compound, symmetry, case, method, remark, result
Ta6S, #2, "after r2SCAN structural relaxation, unit cell with a < c < b", r2SCAN + spin-orbit coupling, -, "ρ·λ (constant-MFP model, with ρ taken as 3/Tr σ) 35.6 ×10⁻¹⁶ Ω m²"
MgO, Fm-3m, "Au on Mg's site, charge +1, 2 unpaired electrons, no free-carrier scattering, 1e20 defects/cm³", r2SCAN + T-matrix and Boltzmann transport, this method missed its lab check on dopants that give free carriers; leaves out scattering by the defect's spin or reorientation, mean rate of pure mass-difference scattering of phonons by defects at 2 THz 12 ns⁻¹; mean rate of pure mass-difference scattering of phonons by defects at 3 THz 560 ns⁻¹; mean rate of pure mass-difference scattering of phonons by defects at 4 THz 170 ns⁻¹; mean rate of pure mass-difference scattering of phonons by defects at 6 THz 46 ns⁻¹; mean rate of pure mass-difference scattering of phonons by defects at 8 THz 27 ns⁻¹; mean rate of pure mass-difference scattering of phonons by defects at 12 THz 22 ns⁻¹
CoCl2 (10-14) surface, -, "reaction Co(OCH3)2* → Co vacancy + Co(OCH3)2(g) at a top Co atom (originally bonded to 5 Cl), 1.49 nm² supercell", HSE06-D3(BJ)//r2SCAN+rVV10, not checked against measurements, ΔE_des of the etch product 3.64 eV
gas-phase dissociation GaMe2(NMe2) → GaMe(NMe2) + CH3, -, -, B2GP-PLYP-D3(BJ)//ωB97X-D3(BJ), not checked against measurements, BDE at 0 K 3.23 eV
a-InGaZnO (In:Ga:Zn = 4:2:3), -, "O atom (bonded to 2 In and 1 Ga; 3.41 Å from the defect) at an O vacancy holding one H (charge +1; as H on metal; the missing O was bonded to 3 In; nearest metals In at 2.0 Å, In at 2.5 Å, Zn at 2.8 Å, In at 2.9 Å and In at 3.3 Å)", r²SCAN, such values missed their lab check; a learned potential made the glass, nuclear quadrupole coupling constant C_Q of ¹⁷O 3.32 MHz; ηQ 0.20
gaseous MgCp(NHMe), -, name: (cyclopentadienyl)(methylamido)magnesium, PBE0-D3(BJ)//ωB97X-D3(BJ), not checked against measurements; the ion is at best metastable, AEA 0.10 eV; vertical detachment energy of the anion 0.68 eV
bond scission of adsorbed CH3CH(CH3)OH that gives CH3CH(CH2)OH* and H* on nickel (111), -, -, harmonic transition-state theory on rev-vdW-DF2, this method missed its lab check on barriers, "log10 of the forward rate coefficient in s⁻¹ at 200 °C 4.9; log10 of the forward rate coefficient in s⁻¹ at 300 °C 6.1; log10 of the forward rate coefficient in s⁻¹ at 400 °C 7.0; log10 of the site-normalized backward rate constant in s⁻¹ at unit coverages, 300 °C 7.3; base-10 logarithm of the reactive sticking coefficient at 300 °C -4.6"
gas-phase dissociation SiMe2(OMe)⁻ → SiMe(OMe)⁻ + CH3, -, -, ωB97M-V//ωB97X-D3(BJ), not checked against measurements, dissociation energy (T = 0 K) 3.11 eV
aqueous [Fe(CN)5(H2O)]³⁻, -, "octahedral, singlet, ligand bound by 5 C; ligand, in any protonation state: cyanide", B3LYP-D4/C-PCM with 12 explicit outer waters, a species may have a lower form, Fe–C(ligand) distance (mean) 1.928 Å; average Fe–O distance to the coordinated water molecules 2.159 Å; total number of HBs donated to the outer solvating waters 2; no. of H-bonds accepted from outer H₂O 12
clean (110) surface of tungsten, -, "inhibitor layer of methanesulfonic acid (bound by MeSO3H → CH3SO3* + ½ H2), surface cell area 1.48 nm²", RPBE//r2SCAN+rVV10, r2SCAN+rVV10 missed its lab check on layers' densities and losses, "coverage at saturation, defined by site exhaustion or by further molecules gaining over 2.0 eV less than the first 5.4 molecules per nm²"
one Co atom on a free-standing trigonal-prismatic (1H) NbS2 monolayer lacking one S atom in the upper face and the S atom directly beneath it, -, -, RPBE on rev-vdW-DF2 geometries, not checked against measurements, activation energy for penetration of the sheet from the site where it lands 1.54 eV
α-cristobalite SiO2(101) with single silanols (one OH per surface Si) at 4.9 per nm², -, "reaction O-AlMe2* + H → O-AlMe* + CH4 (ligand's removal by a hydrogen atom; following O-H* + AlMe3 → O-AlMe2* + CH4; the grafted Al is bonded to one O and one OH of the surface), 1.63 nm² supercell", r2SCAN+rVV10, -, net Bader charge of the reacting Al atom at the saddle point 2.31 e; net Bader charge of the reacting C atom at the saddle point -0.55 e; net Bader charge of the reacting H atom at the saddle point -0.15 e
vanadium–palladium neutral-atom pair in isolation, -, "lowest state found, referenced to the free atoms", scalar-relativistic CCSD(T), not checked against measurements, interatomic potential energy U(r) at r = 1.3 Å 24.47 eV; interatomic potential energy U(r) at r = 1.4 Å 13.84 eV; interatomic potential energy U(r) at r = 1.5 Å 7.392 eV; interatomic potential energy U(r) at r = 1.6 Å 3.529 eV
interstitial oxygen in amorphous indium zinc oxide (In:Zn = 1:5), -, "site relaxing to a peroxide at q = 0, d(O–Zn) = 2.05 Å and d(O–In) = 2.39 Å on the first O, d(O–Zn) = 2.03, 2.22 Å on the second", HISS, "a learned potential made the glass; not checked against measurements, and a related check on crystals missed; a single hole may be bound too weakly; one site in one model", trap depth Ec − Et (0/−) 0.15 eV; trap depth Ec − Et (−/2−) 1.47 eV; trap level Et − Ev (0/−) 2.62 eV; trap level Et − Ev (−/2−) 1.31 eV
"Al,F-codoped polar orthorhombic Hf0.5Zr0.5O2 (Pca2₁) with Al on 12.5% of cation sites and F on 6.25% of anion sites", -, "unstressed, disorder represented by a single Hf14Zr14Al4O60F4 quasirandom cell", r²SCAN, a more distorted form of the stress-free polar phase is lower, "mean static dielectric constant at fixed strain 25.7; low-frequency dielectric constant along [100], the long axis, at constant strain 19.6; ε22(0), electronic plus ionic, at fixed strain 25.5; static relative permittivity εr along the polar c-axis at constant strain 32.0"
amorphous In-Ga-Zn oxide (In:Ga:Zn = 1:1:2), -, "Ga atom (neighbours O at 1.83, 1.84, 1.87 and 1.95 Å; nearest metal Zn at 2.81 Å; 4.54 Å from the defect) at an O vacancy (charge +1; the missing O was bonded to 1 In, 1 Ga and 2 Zn; nearest metals Ga at 1.9 Å, Zn at 1.9 Å, In at 2.1 Å, Zn at 2.4 Å and In at 3.3 Å)", LAK on r2SCAN geometries, a learned potential made the glass; it may ionize in a larger cell; this form is never the stable one in HSE06, local s spin magnetization inside the PAW sphere 0.005 electrons; spin-up minus spin-down p occupancy of the atom's PAW sphere 0.004 electrons; spin-up minus spin-down d occupation in the atom's PAW sphere 0.000 electrons
interstitial Cl in amorphous In-Ga-Zn oxide (In:Ga:Zn = 2:2:1), -, "mean over sites, Fermi level at the conduction band minimum, against ½Cl2", HSE06, a learned potential made the glass; not checked against measurements, "defect formation energy, q = -1 -0.57 eV"
TiN, #225, under [110] uniaxial tensile stress, r²SCAN, past the first instability in r2SCAN, transverse strain along [001] at 30% tensile strain -5.5 %; transverse strain along [001] at 32.5% tensile strain -5.9 %; transverse strain along [001] at 35% tensile strain -6.2 %; transverse strain along [001] at 37.5% tensile strain -6.5 %; transverse strain along [001] at 40% tensile strain -6.8 %; transverse strain along [001] at 42.5% tensile strain -7.1 %
transition structure for gas-phase silyl-group transfer between Rh(CH2CHCH2)3 and SiH2Cl2 to form Rh(CH2CHCH2)2(SiHCl2) and CH3CHCH2, -, singlet PES, ωB97X-D3(BJ), -, absolute frequency of the imaginary mode 815 cm⁻¹; d(Rh–H) of the additional bond between the reactants 1.57 Å; Mayer bond order (MBO) of the additional Rh–H bond linking the reactants 0.50; d(C–Si) of the additional bond between the reactants 2.84 Å; Mayer bond order (MBO) of the additional C–Si bond linking the reactants 0.14; Σq_Hirshfeld (atoms of reactant 1) 0.17 e
charge-compensated Ga-doped tetragonal Hf0.5Zr0.5O2 (P42/nmc) with Ga on 6.25% of cation sites and vacancies on 1.56% of O sites, -, "epitaxially strained to the (111) plane of the polar phase at -2% biaxial strain, in its own lowest-energy orientation, single Hf15Zr15Ga2O63 SQS", PBEsol, "not checked against measurements; the tetragonal cell is distorted, and is tetragonal only on average; the cell is held, and may deform if free", average ion-clamped dielectric constant ε∞ 5.19
"NiCp2 adsorbed on hydroxylated monoclinic HfO2(-111), with 2.3 terminal OH and 2.3 bridging OH per nm²", -, "adsorbed as the whole molecule, 0.76 per square nanometre", HSE06-D3//r2SCAN+rVV10, not checked against measurements, "E_slab+ads − E_slab − E_ads,free -0.97 eV"
hydrogenated amorphous carbon (a-C:H) with 36% H (modelled as C96H54), -, "one N2 molecule, at one cell's bottleneck, in a ring of 17 C atoms, centred 1.58 Å from the nearest atom of the undisturbed glass, closest contact N to H 2.01 Å", transition-state theory on r2SCAN+rVV10, "not checked against measurements; the glass is a bond-switching model; for the intact gas, which may also react with the glass; uncertain by an order of magnitude or more; a real film may be far more permeable", decadic logarithm of the gas permeability coefficient in mol·m⁻¹·s⁻¹·Pa⁻¹ for that cell at infinite dilution and 25 °C -50.1; decadic logarithm of the gas permeability coefficient in mol·m⁻¹·s⁻¹·Pa⁻¹ for that cell at infinite dilution and 200 °C -37.3; decadic logarithm of the gas permeability coefficient in mol·m⁻¹·s⁻¹·Pa⁻¹ for that cell at infinite dilution and 400 °C -30.8
"ZnO (wurtzite), Be content 25% of cation sites", -, "(0001) film, equibiaxial strain +3%, one SQS realization, cell contents Zn36Be12O48", r2SCAN+rVV10, -, "volume per cation 21.18 Å³; lattice parameter ratio c/a 1.519; average internal parameter u 0.3935; average in-plane stress (positive = tensile, negative = compressive) 7.3 GPa"
the gas-phase dissociative electron attachment e⁻ + AlOF2 → AlOF⁻ + F, -, -, ωB97M-V//ωB97X-D3(BJ), not checked against measurements, thermochemical threshold at 0 K 3.44 eV
Si(001)-2×1 surface without adsorbates, -, "band of the umbrella of SiH3 bonded to Si (mixed with the wag of SiH2 bonded to C and Si; one mode per cell) at the reacting site after the step Si2H6(g) → Si2H5* + H* (at the two atoms of one dimer (bare Si and bare C)), 2.4 nm² surface cell", r2SCAN+rVV10, the product may have lower forms, ν̃_harm 860 cm⁻¹; harmonic frequency of the deuterated isotopologue (D replacing H) 672 cm⁻¹
NiAl, #221, "[001] step on the (110) surface, (210) vicinal model, 6.1 Å terrace width, non-reconstructed one-layer step, energetically preferred edge termination in PBEsol halfway between the chemical potential limits, 8-coordinate Al as its lowest-coordinated atom, aluminum surplus of 0.5 atoms per edge repeat referenced to crystal and terraces", PBEsol, such dipoles came out smaller than the few measured ones, step dipole per period along the edge (positive values lower the work function) 0.222 D
"near-interfacial V_O in an amorphous HfO2/InGaZn4O7 bilayer, both layers amorphous", -, "0.9 Å into the amorphous InGaZn4O7 from interface 2, total charge 0, reaction: the O vacancy + H2 → 2 H on its cations", HISS, one path at one site in one model; an end point may not be fully relaxed; not checked against measurements, "reaction energy, ΔE -0.55 eV"
zinc blende BN, -, "O_N center, defect charge of -1", r²SCAN, "such values missed their lab check, which had only other elements", "initial-state B 1s BE shift vs. the perfect crystal (avg. of 3 atoms, 1.5 Å from defect center) 0.30 eV; initial-state B 1s BE shift vs. pristine bulk (one atom, 2.3 Å from defect center) -2.36 eV; initial-state B 1s BE shift vs. pristine bulk (one atom, 3.8 Å from defect center) -2.06 eV; initial-state B 1s BE shift vs. the perfect crystal (avg. of 2 atoms, 5.5 Å from defect center) -0.92 eV"
wurtzite AlN co-doped with Li (8.33% of cation sites) and Si (16.7% of cation sites), -, "unstressed, disorder represented by a single Al36Si8Li4N48 quasirandom cell", PBEsol, the same calculation in r2SCAN+rVV10 missed its lab check, "optical dielectric constant normal to the c-axis 4.59; ε∞,∥ 4.79"
Cu, #225, "suspended (100)-oriented film, 0.54 nm in thickness,, 3-layer slab", PBEsol on rescaled r2SCAN geometries, -, DOS at EF 0.335 states/(eV atom)
Pt3Al, Pm-3m, r2SCAN structure, r2SCAN + spin-orbit coupling, the lattice has imaginary phonons at 295 K in one or more functionals, ρλ at constant λ 11.6 ×10⁻¹⁶ Ω m²
gas-phase dissociative ionization e⁻ + AlMe(NMe3) → Al(NMe3) + CH3⁺ + 2 e⁻, -, -, ωB97M-V//ωB97X-D3(BJ), not checked against measurements, thermochemical threshold at 0 K 12.81 eV